## Ga2BAs3 [Cmc21]
MACE-MPA-0 (machine-learned potential) results
V/N: 20.1 Å3/atom

## wurtzite gallium mononitride, neutral v_Ga, cell size N_atoms = 36
PBEsol results
remark: doubtful
total spin moment per cell: 2.988 Bohr magnetons

## In4P3N [No. 215]
PBE results
transverse elastic wave velocity in the polycrystal: 2.546 km/s
Debye temperature from elastic constants: 295.4 K

## Ga2NAs [Pmn21], (100) surface, 7.1 Å film
r2SCAN results
mean nearest-neighbour (NN) spacing: 2.037 Å
extent of the slab's atomic coordinates along the surface normal: 6.427 Å
closest atom–atom distance: 1.875 Å

## CsKAgGaF6 [F-43m]
PBE results
VRH shear modulus G: 9.57 GPa
aggregate Young's modulus Y (VRH): 26.74 GPa
highest Γ-point phonon frequency of the simulation cell: 487.7 1/cm
Poisson's ratio (Voigt–Reuss–Hill average): 0.398
polycrystalline longitudinal elastic wave velocity vl: 3.552 km/s
transverse elastic wave velocity in the polycrystal: 1.463 km/s

## AlBN2 [No. 8]
PBE results
V/N: 8.8 Å3/atom

## Cd4Zn2S3Se3 [No. 156], I_S (site 2 of 3), sublattice concentration 1/9
rev-vdW-DF2 results
computed width of the largest electronic gap close to EF: 0.423 eV
computed energy gap between occupied and unoccupied states: 0.000 eV

## CoNi [No. 166], (10-10) facet, 4.9-Å-thick slab
optB88-vdW results
magnetic moment: 1.26 μ_B/atom

## GeSi3 [No. 166], neutral v_Si (next to 3 Ge and 1 Si), supercell of 32 atoms, under germanium-rich conditions
MACE-MPA-0 (machine-learned potential) results
formation energy: 2.16 eV

## rhombohedral BaTiO3 [R3m], N substituting for O, 1 in 21
r2SCAN results
energy of substitution: 5.19 eV

## In6PAs4Sb [Pm], neutral In vacancy (next to 2 As and 2 P), 24-atom cell, from the pure elements
r2SCAN results
remark: doubtful
formation energy: 3.98 eV

## GaAlAs2 [No. 8], neutral Al_Ga (site 1 of 2), cell size N_atoms = 32
HSE06@PBE results
computed width of the largest electronic gap close to EF: 1.727 eV
computed energy gap between occupied and unoccupied states: 1.727 eV

## ReFe3 [No. 194], (0001) facet, 6.1-Å-thick slab
PBEsol results
remark: doubtful
density of states within about 0.2 eV of the Fermi energy: 1.048 states/eV per atom
near-EF spin polarization: -30.57 %
maximum atom-resolved spin moment: 2.056 Bohr magnetons

## wurtzite CdS [P63mc], Au substituting for Cd, 1 in 18
PBEsol results
energy of substitution: 2.40 eV

## AgNiCuAl [No. 99]
r2SCAN results
density of states within about 0.2 eV of the Fermi energy: 0.365 states/eV per atom
average electron speed at the Fermi level: 7.184 10⁵ m/s

## W2Mo3 [No. 12]
PBEsol results
density of states within about 0.4 eV of the Fermi energy: 0.582 states/eV per atom

## B1 scandium monoselenide, (001) facet, 10.9-Å-thick slab
PBE results
surface formation energy: 0.29 J/m^2

## indium monophosphide (InP), (110)-cut slab, ~10 Å thick, outermost P replaced by N
AM05 results
electron affinity (EA): 4.55 eV

## HgCd2S2Se [No. 156], (11-20) facet, 4.2-Å-thick slab
PET-OMat-S (machine-learned potential) results
surface formation energy: 0.20 J/m^2

## scandium orthoaluminate (ScAlO3) [No. 161], (11-20) facet, 7.7-Å-thick slab
PBE results
ionization potential (IP): 6.56 eV

## Na3Cu5O4 [No. 8], neutral Cu_Na (10-fold site), cell size N_atoms = 24
PBE0 results
computed width of the largest electronic gap close to EF: 2.794 eV
computed energy gap between occupied and unoccupied states: 2.794 eV

## YSc2InN4 [I-4m2]
HSEsol results
computed energy band gap: 1.70 eV

## In3GaTe4 [No. 97]
r2SCAN results
remark: doubtful: it includes the strain energy of another functional's geometry
enthalpy of mixing ΔH_mix from the I4/mcm end members InTe and GaTe: 30.48 meV per atom

## ZrMo2N3 [Cmc21]
LDA results
remark: doubtful: it includes the strain energy of another functional's geometry
enthalpy of formation: -1.16 eV atom⁻¹